According to r2SCAN, CaLaNi4Ge2 (P-6m2) has a lattice parameter a of 4.085 Å and a lattice constant c of 9.814 Å.